RPBE//rev-vdW-DF2 gives CHCHCH adsorbed on the Ir(100) surface (remark: the same calculation in rev-vdW-DF2 missed its lab check) an E_form using CH4 gas and H2 gas as references of 2.75 eV.